DFT results

Calculations on the (001) surface of ScAsS3 (Pnma) (ending in S over As) with r2SCAN+rVV10 yield a surface energy of 0.18 J/m2.